Simulation summary

PbS(100) (Fm-3m)/BaTiO3(100) (Amm2) interface | r²SCAN+rVV10 | work of separation W_sep 1.41 J m-2 | shortest nearest-neighbor distance across the interface 2.57 Å | potential step due to the interface dipole -0.535 eV
Pm-3m ErMg(100) on I4/mmm WSi2(110), fit 3 | r²SCAN+rVV10 | work of separation W_sep 3.29 J m-2 | shortest nearest-neighbor distance across the interface 2.58 Å | work function difference (ErMg minus WSi2) -1.24 eV
Zr5Al3C(0001) (P63/mcm)/Ag2BaSnS4(100) (I222) interface | r²SCAN+rVV10 | shortest nearest-neighbor distance across the interface 1.82 Å | potential step due to the interface dipole -1.61 eV
Al2S6Zn3(20-1) (C2) | G0W0 from r²SCAN, with the vacuum from r²SCAN | E_vac − E_VBM at the G0W0 level 7.17 eV | E_vac − E_CBM (G_0W_0) 2.86 eV
interface of SrGeO3 with CaSnO3 on a (001) SrTiO3 substrate | a dielectric-dependent hybrid+SOC (remark: this method failed a lab check: barrier for electrons) | conduction band lineup (CaSnO3 measured from SrGeO3) 2.21 eV
I-4 Ni3P(100) on I4/mmm K2HgO2(001) | r²SCAN+rVV10 with HSE06 band edges (remark: this method failed a lab check: a barrier's change between two metals on one substrate) | n-type Schottky barrier height 0.716 eV | p-type Schottky barrier height 2.57 eV
GeI2/PdS2 vdW heterojunction | HSE06 with r²SCAN's spin-orbit shift | calculated energy gap of PdS2 2.21 eV | calculated energy gap of GeI2 2.66 eV
Fm-3m Al(100) on P6/mmm TaB2(10-12), fit 2 | r²SCAN+rVV10 | work of separation W_sep 3.18 J m-2 | shortest nearest-neighbor distance across the interface 2.27 Å | work function difference (Al minus TaB2) 0.133 eV
PtAl(111) (P213) contact to Al4C3(0001) (R-3m) | r²SCAN+rVV10 with HSE06 band edges (remark: this method failed a lab check: a barrier's change between two metals on one substrate) | n-type Schottky barrier height 1.07 eV | p-type Schottky barrier height 1.07 eV
Fm-3m ZrN(100) on I4/mmm CaO2(001), fit 2 | r²SCAN+rVV10 with HSE06 band edges (remark: this method failed a lab check: a barrier's change between two metals on one substrate) | n-type Schottky barrier height 1.45 eV | p-type Schottky barrier height 3.66 eV
Pm-3m NbRh3(110) on Ia-3 Y2O3(110) | r²SCAN+rVV10 | shortest nearest-neighbor distance across the interface 1.96 Å | potential step due to the interface dipole 2.25 eV
KMgF3(100) (Pm-3m)/BaTiO3(100) (Amm2) heterostructure, lattice match 4 | r²SCAN+rVV10 with HSE06 band edges | valence band lineup (KMgF3 measured from BaTiO3) -2.33 eV | conduction band lineup (KMgF3 measured from BaTiO3) 3.95 eV
C3GaTi4 MAX phase | r2SCAN meta-GGA | net magnetization 0.00 μB per atom
MgAl2O4(110) (Fd-3m)/GaP(110) (F-43m) interface | r²SCAN+rVV10 | work of separation W_sep 1.14 J m-2 | shortest nearest-neighbor distance across the interface 1.94 Å | potential step due to the interface dipole -1.00 eV
Ag2BaS2(0001) (P-3m1)/InP(111)B (F-43m) heterostructure | r²SCAN+rVV10 with HSE06 band edges | valence band lineup (Ag2BaS2 measured from InP) -1.09 eV | conduction band lineup (Ag2BaS2 measured from InP) -0.485 eV
CuAl2(110) (I4/mcm)/SiC(110) (F-43m) interface | r²SCAN+rVV10 (remark: this method failed a lab check: work of separation) | work of separation W_sep 2.65 J m-2
MgI2(0001) (P-3m1)/Bi2O3(10-1) (P21/c) heterostructure | r²SCAN+rVV10 with HSE06 band edges | valence band lineup (MgI2 measured from Bi2O3) -1.37 eV | conduction band lineup (MgI2 measured from Bi2O3) -0.289 eV
interface of Pb0.5Sr0.5HfO3 with BaGe0.5Sn0.5O3 on a (001) PbHf0.25Sn0.75O3 substrate | a dielectric-dependent hybrid+SOC | valence band lineup (Pb0.5Sr0.5HfO3 measured from BaGe0.5Sn0.5O3) 0.888 eV | calculated energy gap of Pb0.5Sr0.5HfO3 4.23 eV | calculated energy gap of BaGe0.5Sn0.5O3 1.74 eV
corundum-structured Al2O3(11−20) covered by Ag(001) | r²SCAN+rVV10 with HSE06 band edges | n-type Schottky barrier height 3.35 eV; vs observed: Ag on Al2O3: Schottky barrier for electrons 2.71 eV (film, 77 K, 2.5 nm thermally grown AlOx tunnel barrier, Fowler-Nordheim tunnelling onset)
ZnS(110) (F-43m)/HfO2(010) (Pbca) heterostructure | r²SCAN+rVV10 with HSE06 band edges | valence band lineup (ZnS measured from HfO2) 2.19 eV | conduction band lineup (ZnS measured from HfO2) -0.411 eV
YSb(100) (Fm-3m)/CaCN2(01-12) (R-3m) interface | r²SCAN+rVV10 | shortest nearest-neighbor distance across the interface 2.30 Å | potential step due to the interface dipole 1.22 eV
AlInAs2(100) (P-4m2) [zincblende (110)]/PbS(110) (Fm-3m) interface, lattice match 2 | r²SCAN+rVV10 | work of separation W_sep 1.23 J m-2 | shortest nearest-neighbor distance across the interface 2.30 Å | potential step due to the interface dipole 1.06 eV
film of Ti5Si3 on Si(111) | r²SCAN with HSE06 band edges | n-type Schottky barrier height 0.321 eV | p-type Schottky barrier height 0.798 eV
Cd on AlGaSb2(110) | r2SCAN meta-GGA | interface energy E_int 0.469 J m-2